Calculated properties

Nitrogen replacing selenium (N(Se)) in GeAsSe [Pnna] was studied in DD-RSH-CAM, where its nearest-neighbour N–Ge distance, charge state +1 equals 1.90 Å, its off-centre displacement of the N atom at charge +1 equals 1.37 Å, its nearest-neighbour N–Ge distance, charge state 0 equals 1.84 Å, its off-centre displacement of the N atom at charge 0 equals 0.69 Å, its nearest-neighbour N–Ge distance, charge state -1 equals 1.80 Å and its off-centre displacement of the N atom at charge -1 equals 0.50 Å.
Within DD-RSH-CAM, nitrogen replacing oxygen (N(O)) in hexagonal GeO₂ (remark: this charge state isn't settled) is found to have a nearest-neighbour N–Ge distance, charge state -1 of 1.72 Å and an off-centre displacement of the N atom at charge -1 of 0.27 Å.